Relaxed structures from a DFT study of these cases:
- HfCl4 adsorbed on a full inhibitor layer of octylphosphonic acid (bound by OctPO3H2 + OH* → PC8H17O3* + H* + H2O; 5.0 per nm²) on amorphous HfO2 with 6.7 OH per nm²
- the reaction [C8H17O3P]* + HfCl4 → Cl* + [C8H17O3P]HfCl3* at a full inhibitor layer of octylphosphonic acid (bound by OctPO3H2 + OH* → PC8H17O3* + H* + H2O; 5.0 per nm²) on amorphous HfO2 with 6.7 OH per nm²
- the reaction HfCl4 → HfCl3* + Cl* at a full inhibitor layer of octylphosphonic acid (bound by OctPO3H2 + OH* → PC8H17O3* + H* + H2O; 5.0 per nm²) on amorphous HfO2 with 6.7 OH per nm²
- the reaction O-H* + HfCl4 → O-HfCl3* + HCl at a full inhibitor layer of octylphosphonic acid (bound by OctPO3H2 + OH* → PC8H17O3* + H* + H2O; 5.0 per nm²) on amorphous HfO2 with 6.7 OH per nm²
- HfCl4 adsorbed on a full inhibitor layer of octylphosphonic acid (bound by OctPO3H2 + OH* → PC8H17O3* + H* + H2O; 5.0 per nm²), less one molecule per cell, on amorphous HfO2 with 6.7 OH per nm²
- the reaction O-H* + HfCl4 → O-HfCl3* + HCl at a full inhibitor layer of octylphosphonic acid (bound by OctPO3H2 + OH* → PC8H17O3* + H* + H2O; 5.0 per nm²), less one molecule per cell, on amorphous HfO2 with 6.7 OH per nm²
- the reaction [C8H17O3P]H* + HfCl4 → [C8H17O3P]HfCl3* + HCl at a full inhibitor layer of octylphosphonic acid (bound by OctPO3H2 + OH* → PC8H17O3* + H* + H2O; 5.0 per nm²), less one molecule per cell, on amorphous HfO2 with 6.7 OH per nm²

They can include metastable forms and reference structures, such as a clean host or a free molecule. Learned potentials proposed many of the starting structures, and made any amorphous part.

A slab (C40Cl3H98Hf29O73P5), relaxed in r2SCAN+rVV10 with the first 49 atoms held:
248
Lattice="11.0452 0 0 -0.3012 10.8186 0 0 0 37.5" pbc="T T F"
H 3.936 6.808 6
O 4.147 7.473 6.655
H 0.503 1.544 7.021
H 2.618 3.776 7.005
O 1.034 0.885 7.479
O 1.971 3.436 7.627
H 6.892 8.544 7.691
O 1.544 9.102 7.87
O 9.528 8.735 8.066
Hf 3.057 7.979 8.209
H 4.377 10.627 8.22
O 2.018 6.307 8.3
O 4.565 9.685 8.312
O 6.901 8.257 8.61
Hf -0.088 9.996 8.559
O 10.165 4.413 8.75
Hf 2.333 1.742 8.914
O 4.261 1.958 8.916
Hf 1.026 4.792 8.981
H 6.879 6.044 8.958
O 9.872 0.572 9.287
O 6.962 5.309 9.578
O 7.571 2.533 9.751
Hf 8.725 8.243 9.782
O 1.72 0.124 9.932
Hf 5.617 9.168 10.042
O 1.548 3.061 10.13
Hf 8.717 4.309 10.109
O 3.958 7.954 10.117
Hf 5.618 2.347 10.356
O 9.403 6.454 10.39
O 10.53 9.066 10.431
O 5.564 0.263 10.567
Hf 8.797 1.012 10.78
O 7.66 9.826 10.836
O 0.983 5.385 10.872
O 5.046 4.194 10.951
O 6.887 7.56 10.973
O 9.74 2.813 11.216
Hf 6.206 5.764 11.69
O 1.466 8.172 11.661
Hf 0.733 10.249 11.7
Hf -0.152 6.857 11.828
Hf 0.517 3.438 11.92
O 7.726 4.499 11.956
O 4.279 2.079 12.061
O 6.846 1.814 12.203
Hf 3.387 7.977 12.179
O 5.192 9.052 12.168
O 9.982 0.203 12.196
O 1.042 1.488 12.395
O 4.216 6.088 12.384
O 2.793 10.082 12.513
O 10.283 5.034 12.587
Hf 5.287 0.344 12.72
Hf 4.011 3.965 12.735
Hf 7.402 8.667 12.739
O 9.394 8.093 12.805
O 2.112 3.949 13.185
O 6.758 6.842 13.411
O 6.784 10.415 13.48
Hf 7.348 3.094 13.67
O 0.426 9.907 13.685
Hf 10.685 1.085 13.909
O 5.569 4.159 13.979
O 0.377 6.845 13.971
O -0.049 3.146 14.17
O 8.782 1.817 14.31
O 2.997 7.978 14.267
O 4.276 0.183 14.476
Hf 10.144 5.117 14.575
Hf 2.267 9.871 14.587
O 8.091 4.81 14.71
O 6.326 1.633 14.777
Hf 10.149 8.568 14.812
O 7.828 8.669 14.907
H 4.799 6.86 15.095
O 9.526 10.501 15.082
Hf 7.845 0.167 15.25
Hf 1.779 3.411 15.24
O 1.403 1.149 15.253
O 3.778 2.772 15.334
Hf 7.443 6.732 15.335
O 3.127 5.209 15.366
O 9.469 6.772 15.598
O 5.394 6.43 15.731
Hf 1.805 6.81 15.704
O 0.694 5.031 15.772
O 0.939 8.666 15.777
Hf 4.827 4.422 16.079
H 1.057 0.92 16.155
Hf 4.801 1.162 16.186
O 3.076 10.25 16.594
O 5.935 10.473 16.57
O 6.082 2.626 17.045
Cl 9.35 3.454 16.977
O 9.611 8.941 17.124
O 3.196 7.83 17.169
O 1.662 3.019 17.289
O 8.606 0.26 17.355
H 6.356 10.306 17.421
O 0.154 0.269 17.522
O 6.33 4.966 17.528
O 7.403 7.191 17.505
O 1.096 6.593 17.742
H 9.578 8.152 17.708
P 2.935 9.212 17.742
P 9.591 10.404 17.833
O 3.671 1.647 17.889
O 3.799 4.17 17.854
H 0.915 10.098 17.97
P 2.912 2.945 18.178
Hf 7.326 3.273 18.438
H 10.84 4.093 18.365
P 6.827 6.146 18.431
O 1.535 9.402 18.399
H 4.798 7.166 18.662
O 9.891 6.781 18.793
P 0.292 6.162 18.911
H 5.053 9.333 18.909
O 0.137 4.629 19.116
H 9.16 6.151 19.069
C 4.035 9.676 19.098
H 4.043 10.77 19.081
O 7.821 5.316 19.283
C 5.495 6.771 19.409
C 9.589 10.05 19.588
H 10.486 9.438 19.742
C 2.533 2.991 19.912
H 4.948 4.731 19.922
H 8.233 8.39 19.852
H 0.607 2.024 20.022
Cl 9.03 2.445 20.013
H 5.878 7.619 19.985
H 10.092 0.197 20.056
H 1.971 0.916 20.138
Cl 5.89 2.358 20.147
H 2.13 3.977 20.142
H 7.481 9.976 20.061
H 3.723 5.906 20.205
C 4.798 5.738 20.307
C 8.39 9.394 20.259
C 1.609 1.905 20.444
H 3.511 2.918 20.394
C 0.904 6.702 20.495
H 0.905 7.796 20.473
C 3.507 9.211 20.458
H 2.433 9.401 20.486
H 1.945 6.388 20.598
H 3.625 8.129 20.564
H 10.054 6.447 21.502
H 4.244 0.165 21.601
H 0.066 5.06 21.609
C 0.055 6.154 21.644
H 5.204 9.775 21.698
C 4.116 9.904 21.671
C 5.167 5.775 21.782
C 8.636 9.317 21.766
H 6.221 5.502 21.916
H 9.678 9.015 21.941
C 1.567 2 21.964
H 1.275 3.02 22.248
H 5.059 6.797 22.165
H 7.929 7.33 22.206
H 6.678 8.552 22.248
H 8.545 10.326 22.184
H 10.647 1.212 22.341
H 4.506 3.796 22.301
H 3.229 4.992 22.28
H 0.566 10.812 22.331
H 2.585 1.866 22.357
C 7.723 8.363 22.518
C 4.274 4.83 22.581
C 0.634 1.018 22.653
C 3.472 9.341 22.933
H 2.385 9.483 22.859
C 0.524 6.62 23.016
H 3.62 8.252 22.952
H 1.594 6.408 23.136
H 0.419 7.71 23.1
H 10.905 4.846 24.022
H 9.717 6.132 23.992
C 7.87 8.49 24.028
C 4.367 4.98 24.091
C 10.788 5.933 24.126
C 0.749 1.119 24.168
H 4.065 0.178 24.287
H 8.923 8.352 24.309
H 7.618 9.517 24.321
C 3.939 9.913 24.263
H 5.395 4.791 24.423
H 4.146 6.019 24.37
H 5.022 9.775 24.375
H 1.792 0.935 24.462
H 0.535 2.151 24.475
H 2.385 4.24 24.483
H 5.962 7.605 24.477
H 3.628 3.01 24.553
H 7.305 6.487 24.588
H -0.238 9.954 24.644
H 9.843 0.348 24.651
C 3.411 4.05 24.828
C 7.004 7.519 24.814
C 10.888 0.172 24.936
H 2.126 9.357 25.273
H 3.396 8.159 25.377
C 3.208 9.24 25.42
C 0.164 6.349 25.527
H 0.04 7.434 25.643
H 1.237 6.155 25.658
C 3.464 4.191 26.344
C 7.062 7.753 26.318
C -0.009 0.315 26.446
H 10.528 4.54 26.465
H 9.357 5.838 26.494
H 6.753 8.783 26.527
H 3.261 5.234 26.617
C 10.427 5.623 26.612
H 1.042 0.161 26.717
H 10.802 1.346 26.732
H 1.452 3.492 26.738
H 4.482 3.983 26.692
H 8.102 7.68 26.657
H 2.672 2.227 26.807
H 5.147 6.856 26.785
C 3.577 9.752 26.805
H 3.664 0.006 26.865
H 6.509 5.751 26.94
H 10.09 9.133 26.968
H 4.658 9.649 26.955
H 8.798 10.327 26.992
C 2.476 3.274 27.051
C 6.191 6.784 27.102
C 9.854 10.169 27.225
H 1.75 9.106 27.781
H 3.068 7.943 27.886
C 2.832 9.01 27.907
C 10.865 5.982 28.025
H 2.524 3.381 28.136
H 0.893 5.783 28.128
H 6.228 6.982 28.176
H 10.739 7.059 28.18
H 9.981 10.281 28.303
H 3.088 9.389 28.898
H 10.24 4.136 28.971
H 9.02 5.408 29.007
C 10.092 5.212 29.087
H 10.407 5.486 30.096

A slab (C40Cl4H99Hf29O73P5), relaxed in r2SCAN+rVV10 with the first 49 atoms held:
250
Lattice="11.0452 0 0 -0.3012 10.8186 0 0 0 37.5" pbc="T T F"
H 3.936 6.808 6
O 4.147 7.473 6.655
H 0.503 1.544 7.021
H 2.618 3.776 7.005
O 1.034 0.885 7.479
O 1.971 3.436 7.627
H 6.892 8.544 7.691
O 1.544 9.102 7.87
O 9.528 8.735 8.066
Hf 3.057 7.979 8.209
H 4.377 10.627 8.22
O 2.018 6.307 8.3
O 4.565 9.685 8.312
O 6.901 8.257 8.61
Hf -0.088 9.996 8.559
O 10.165 4.413 8.75
Hf 2.333 1.742 8.914
O 4.261 1.958 8.916
Hf 1.026 4.792 8.981
H 6.879 6.044 8.958
O 9.872 0.572 9.287
O 6.962 5.309 9.578
O 7.571 2.533 9.751
Hf 8.725 8.243 9.782
O 1.72 0.124 9.932
Hf 5.617 9.168 10.042
O 1.548 3.061 10.13
Hf 8.717 4.309 10.109
O 3.958 7.954 10.117
Hf 5.618 2.347 10.356
O 9.403 6.454 10.39
O 10.53 9.066 10.431
O 5.564 0.263 10.567
Hf 8.797 1.012 10.78
O 7.66 9.826 10.836
O 0.983 5.385 10.872
O 5.046 4.194 10.951
O 6.887 7.56 10.973
O 9.74 2.813 11.216
Hf 6.206 5.764 11.69
O 1.466 8.172 11.661
Hf 0.733 10.249 11.7
Hf -0.152 6.857 11.828
Hf 0.517 3.438 11.92
O 7.726 4.499 11.956
O 4.279 2.079 12.061
O 6.846 1.814 12.203
Hf 3.387 7.977 12.179
O 5.192 9.052 12.168
O 9.988 0.182 12.197
O 1.039 1.483 12.385
O 4.223 6.096 12.398
O 2.827 10.101 12.512
O 10.287 5.033 12.581
Hf 5.222 0.325 12.69
Hf 7.4 8.681 12.727
Hf 4.025 3.968 12.756
O 9.403 8.095 12.802
O 2.116 3.924 13.185
O 6.772 6.854 13.402
O 6.744 10.432 13.466
Hf 7.349 3.098 13.69
O 0.45 9.905 13.678
Hf 10.704 1.075 13.91
O 5.581 4.139 13.974
O 0.398 6.843 13.959
O 8.806 1.778 14.237
O -0.049 3.138 14.185
O 3.004 8.014 14.256
O 4.269 0.306 14.487
Hf 10.171 5.121 14.564
Hf 2.297 9.913 14.599
O 8.137 4.798 14.736
Hf 10.181 8.57 14.788
H 4.907 6.629 14.915
O 7.858 8.691 14.888
O 6.45 1.695 14.968
O 9.569 10.499 15.144
Hf 7.865 0.143 15.188
O 1.444 1.127 15.221
Hf 1.791 3.415 15.25
O 3.112 5.22 15.334
Hf 7.478 6.73 15.311
O 3.785 2.802 15.404
O 9.499 6.788 15.594
O 5.442 6.369 15.683
Hf 1.82 6.809 15.684
O 0.686 5.016 15.777
O 0.953 8.686 15.767
H 1.121 0.935 16.134
Hf 4.844 1.23 16.246
Hf 4.769 4.465 16.273
O 5.945 10.434 16.433
O 3.12 10.225 16.61
H 5.892 9.577 16.866
O 5.907 2.891 17.11
Cl 9.101 3.286 17.195
O 3.229 7.794 17.173
O 1.556 2.898 17.263
O 9.677 8.879 17.312
O 8.687 0.15 17.383
O 7.305 7.255 17.397
O 0.205 0.249 17.506
O 1.047 6.604 17.653
P 2.956 9.171 17.748
O 3.648 1.689 17.924
O 3.538 4.234 17.905
O 5.996 5.186 17.921
H 9.779 8.089 17.917
H 0.973 10.049 17.939
P 9.73 10.328 17.938
H 7.998 0.429 18.101
P 2.773 2.922 18.202
H 10.592 4.16 18.416
O 1.543 9.345 18.392
P 6.857 6.33 18.515
Hf 7.078 3.412 18.737
P 0.363 6.164 18.897
H 5.045 9.47 18.912
O 10.006 6.889 18.968
H 3.929 10.8 18.988
O 0.111 4.645 19.068
O 7.986 5.477 19.123
H 9.206 6.241 19.109
C 4.002 9.714 19.091
Cl 6.727 0.952 19.207
H 5.027 7.465 19.287
H 1.523 0.892 19.661
C 6 7.282 19.748
C 9.692 10.334 19.723
H 6.531 8.238 19.753
H 9.89 0.59 19.936
C 2.347 2.855 19.927
H 0.326 2.138 19.989
H 10.726 10.082 19.986
H 1.447 7.724 20.169
C 1.322 1.782 20.264
H 2.027 3.84 20.261
H 2.239 6.165 20.323
C 1.261 6.66 20.342
H 3.299 2.642 20.419
H 7.698 9.782 20.355
Cl 8.816 2.971 20.507
Cl 5.505 3.617 20.544
H 8.894 8.486 20.528
C 3.572 9.389 20.524
H 2.515 9.647 20.634
C 8.733 9.563 20.625
H 3.655 8.322 20.748
H 5.009 6.041 21.203
C 5.811 6.78 21.187
H 4.563 0.456 21.271
H 7.366 5.292 21.417
H 5.447 10.011 21.411
C 4.375 10.213 21.526
H 10.526 6.754 21.563
C 1.369 1.404 21.739
C 0.533 6.469 21.675
H 5.454 7.642 21.761
H 0.629 0.62 21.933
C 7.023 6.202 21.904
H 7.859 6.907 21.859
H 2.349 0.964 21.961
H 0.535 5.414 21.963
H 9.106 0.286 22.108
C 8.975 10.022 22.064
H 10.034 9.866 22.31
H 1.172 8.376 22.414
H 0.182 3.052 22.458
H 1.922 3.298 22.607
C 1.125 2.551 22.71
C 1.168 7.333 22.759
H 2.222 7.055 22.885
H 7.074 9.362 22.856
C 3.964 10 22.979
C 8.137 9.331 23.127
H 2.87 9.975 23.054
H 8.406 8.272 23.181
H 4.31 9.018 23.332
H 5.802 5.22 23.357
C 6.685 5.872 23.351
H 4.406 1.246 23.537
H 8.135 4.298 23.484
H 5.887 0.351 23.788
C 4.796 0.281 23.89
H 6.402 6.784 23.895
H 10.432 7.469 23.956
C 7.822 5.166 24.078
H 8.695 5.83 24.13
C 0.456 7.264 24.101
C 1.088 2.064 24.153
H 0.198 1.437 24.301
H 1.953 1.411 24.333
H 8.261 0.166 24.5
H 0.519 6.246 24.503
C 8.328 9.95 24.505
H 0.882 9.275 24.726
H 9.402 10.012 24.729
H 0.266 3.87 24.988
H 2.017 3.774 25.063
C 1.017 8.255 25.112
C 1.099 3.184 25.183
H 2.101 8.112 25.205
H 6.579 9.018 25.342
C 4.434 0.102 25.358
H 6.579 4.043 25.426
C 7.446 4.714 25.483
H 3.053 10.751 25.455
H 8.916 3.153 25.603
H 8.068 8.15 25.648
C 7.635 9.159 25.604
H 4.613 10.014 25.75
H 4.272 2.178 25.878
H 5.89 1.53 26.033
H 7.121 5.58 26.075
C 4.834 1.298 26.214
C 8.584 4.007 26.206
H 9.443 4.687 26.263
H 10.329 8.214 26.39
C 0.376 8.147 26.488
C 1.012 2.672 26.614
H 0.061 2.142 26.748
H 1.8 1.925 26.769
H 0.581 7.153 26.906
C 7.734 9.814 26.975
H 7.217 10.78 26.951
H 0.605 10.205 27.057
H 8.785 10.041 27.19
H 0.351 4.517 27.544
C 0.859 9.217 27.459
H 1.953 9.185 27.513
H 7.374 2.831 27.568
C 8.209 3.536 27.604
H 2.1 4.292 27.557
C 4.602 1.071 27.701
C 1.143 3.773 27.657
H 3.556 0.827 27.902
H 6.108 8.705 27.885
H 5.209 0.239 28.068
H 9.044 3.038 28.101
C 7.157 8.942 28.082
H 7.901 4.377 28.231
H 7.699 7.995 28.152
H 4.856 1.955 28.289
H 1.084 3.377 28.672
H 10.225 9.098 28.829
C 0.272 9.059 28.855
H 7.211 9.432 29.056
H 0.554 8.097 29.29
H 0.617 9.845 29.529

A slab (C40H99Hf28O73P5), relaxed in r2SCAN+rVV10 with the first 49 atoms held:
245
Lattice="11.0452 0 0 -0.3012 10.8186 0 0 0 37.5" pbc="T T F"
H 3.936 6.808 6
O 4.147 7.473 6.655
H 0.503 1.544 7.021
H 2.618 3.776 7.005
O 1.034 0.885 7.479
O 1.971 3.436 7.627
H 6.892 8.544 7.691
O 1.544 9.102 7.87
O 9.528 8.735 8.066
Hf 3.057 7.979 8.209
H 4.377 10.627 8.22
O 2.018 6.307 8.3
O 4.565 9.685 8.312
O 6.901 8.257 8.61
Hf -0.088 9.996 8.559
O 10.165 4.413 8.75
Hf 2.333 1.742 8.914
O 4.261 1.958 8.916
Hf 1.026 4.792 8.981
H 6.879 6.044 8.958
O 9.872 0.572 9.287
O 6.962 5.309 9.578
O 7.571 2.533 9.751
Hf 8.725 8.243 9.782
O 1.72 0.124 9.932
Hf 5.617 9.168 10.042
O 1.548 3.061 10.13
Hf 8.717 4.309 10.109
O 3.958 7.954 10.117
Hf 5.618 2.347 10.356
O 9.403 6.454 10.39
O 10.53 9.066 10.431
O 5.564 0.263 10.567
Hf 8.797 1.012 10.78
O 7.66 9.826 10.836
O 0.983 5.385 10.872
O 5.046 4.194 10.951
O 6.887 7.56 10.973
O 9.74 2.813 11.216
Hf 6.206 5.764 11.69
O 1.466 8.172 11.661
Hf 0.733 10.249 11.7
Hf -0.152 6.857 11.828
Hf 0.517 3.438 11.92
O 7.726 4.499 11.956
O 4.279 2.079 12.061
O 6.846 1.814 12.203
Hf 3.387 7.977 12.179
O 5.192 9.052 12.168
O 10.012 0.184 12.191
O 1.053 1.486 12.41
O 4.219 6.107 12.397
O 2.81 10.102 12.512
O 10.293 5.042 12.58
Hf 5.3 0.345 12.69
O 9.361 8.117 12.729
Hf 4.038 3.956 12.766
Hf 7.337 8.664 12.77
O 2.122 3.962 13.144
O 6.817 6.802 13.431
O 6.748 10.43 13.521
Hf 7.387 3.099 13.675
O 0.444 9.895 13.688
Hf 10.703 1.058 13.923
O 5.623 4.216 13.975
O 0.361 6.921 13.954
O 8.817 1.762 14.165
O -0.046 3.132 14.184
O 2.933 8.054 14.276
O 4.277 0.303 14.441
Hf 10.166 5.146 14.552
Hf 10.025 8.554 14.647
Hf 2.31 9.973 14.567
O 8.2 4.691 14.793
O 6.424 1.707 14.896
O 7.847 8.669 14.908
H 4.692 7.007 14.981
O 1.463 1.138 15.24
Hf 1.815 3.437 15.197
O 9.568 10.474 15.198
Hf 7.897 0.218 15.294
O 3.813 2.845 15.281
O 3.117 5.253 15.296
Hf 7.401 6.633 15.43
O 5.285 6.6 15.629
O 9.448 6.807 15.553
O 0.717 5.038 15.686
Hf 1.827 6.795 15.702
O 0.768 8.729 15.843
Hf 4.876 4.555 16.086
H 1.135 1.016 16.16
Hf 4.81 1.237 16.187
O 3.147 10.306 16.576
O 6.003 10.56 16.62
H 0.738 9.007 16.823
H 5.864 9.656 16.924
O 8.605 1.366 16.954
O 5.844 2.871 17.022
H 6.809 2.896 17.042
O 6.711 5.243 17.029
O 3.075 7.921 17.11
O 1.68 3.057 17.226
O 10.961 0.73 17.55
O 7.394 7.47 17.482
O 1.017 6.603 17.609
P 2.772 9.292 17.736
O 3.749 4.307 17.807
O 3.701 1.762 17.929
O 10.12 5.03 17.863
H 0.406 0.016 18.018
H 8.945 7.479 18.002
P 9.591 1.337 18.134
P 2.908 3.055 18.146
O 1.328 9.528 18.137
H 9.978 4.127 18.332
P 6.95 6.191 18.301
O 9.902 7.574 18.263
P 10.806 6.303 18.398
H 4.719 7.055 18.551
H 8.34 10.055 18.69
O 9.832 2.662 18.779
C 5.387 6.423 19.142
H 4.756 9.126 19.112
H 4.914 5.44 19.169
C 3.791 9.634 19.183
H 3.981 10.712 19.174
C 8.977 0.095 19.284
O 7.941 5.706 19.276
H 8.082 0.539 19.732
H 1.366 1.25 19.755
C 2.371 3.142 19.852
H 1.471 3.761 19.863
H 10.548 10.021 19.871
H 1.276 5.781 20.107
C 0.281 6.237 20.108
H 2.977 1.172 20.436
C 2.059 1.762 20.428
H 3.148 3.655 20.428
H 0.442 7.296 20.353
H 2.051 9.705 20.441
C 9.666 10.457 20.353
H 2.865 8.166 20.474
C 3.043 9.248 20.466
C 5.587 6.908 20.583
H 6.402 7.64 20.644
H 8.765 8.539 20.697
H 10.31 0.507 20.921
H 10.275 4.524 20.899
H 4.682 7.424 20.898
C 10.424 5.582 21.146
H 9.43 6.034 21.117
H 6.702 5.189 21.264
C 9.077 9.405 21.294
H 7.1 10.261 21.497
H 4.968 5.112 21.575
C 5.84 5.782 21.58
C 3.755 9.665 21.746
C 1.464 1.793 21.83
H 0.531 2.371 21.821
H 4.785 9.296 21.756
H 3.831 10.759 21.781
H 9.872 9.048 21.961
H 1.181 0.767 22.097
C 7.908 9.897 22.144
H 1.018 5.31 22.516
C 0.002 5.731 22.527
H 8.992 1.04 22.637
H 0.127 6.8 22.747
H 7.483 9.048 22.689
H 3.384 1.877 22.815
H 2.528 3.409 22.817
C 2.387 2.326 22.922
H 2.931 8.071 22.933
C 6.05 6.327 22.986
H 6.998 6.881 23.014
C 3.025 9.165 22.987
H 1.998 9.554 22.988
C 8.575 0.165 23.15
H 5.265 7.062 23.209
H 6.6 0.981 23.293
H 10.191 4 23.479
C 10.26 5.082 23.655
H 9.229 5.457 23.654
H 9.068 10.605 23.805
H 6.846 4.54 23.9
C 7.373 0.606 23.975
H 5.108 4.718 24.059
C 6.054 5.276 24.087
C 1.845 2.013 24.312
H 4.732 9.128 24.289
C 3.717 9.546 24.287
H 3.843 10.636 24.328
H 1.717 0.925 24.399
H 0.839 2.441 24.414
H 6.636 10.549 24.472
H 8.15 2.533 24.551
C 7.677 1.667 25.029
H 0.909 5.033 24.975
C -0.144 5.343 25.012
H -0.131 6.424 25.202
H 3.744 2.121 25.324
H 6.731 2.031 25.444
H 2.8 3.594 25.423
C 2.721 2.499 25.456
C 6.234 5.892 25.468
H 7.191 6.431 25.504
H 2.825 7.992 25.484
C 2.978 9.079 25.533
H 1.974 9.522 25.549
H 5.457 6.654 25.623
H 9.562 0.904 25.82
H 10.242 3.551 25.995
C 8.558 1.161 26.166
C 10.219 4.633 26.17
H 9.157 4.911 26.2
H 6.982 4.149 26.48
H 5.241 4.32 26.543
H 8.125 0.267 26.623
C 6.179 4.883 26.608
C 2.196 2.069 26.821
H 4.679 8.923 26.835
C 3.707 9.43 26.824
H 3.926 10.505 26.829
H 2.141 0.975 26.852
H 8.665 1.915 26.949
H 1.166 2.426 26.934
H 0.889 4.73 27.457
C 10.86 4.942 27.517
H 10.777 6.016 27.718
H 4.074 2.211 27.899
C 3.046 2.575 27.977
H 3.087 3.667 27.985
C 6.294 5.538 27.977
H 7.234 6.089 28.068
H 5.48 6.249 28.14
H 2.693 7.991 28.094
C 2.915 9.061 28.071
H 1.96 9.592 28.096
H 10.367 3.076 28.504
C 10.245 4.151 28.663
H 9.174 4.351 28.745
H 6.259 4.802 28.783
H 2.65 2.251 28.94
H 3.458 9.311 28.984
H 10.706 4.399 29.62
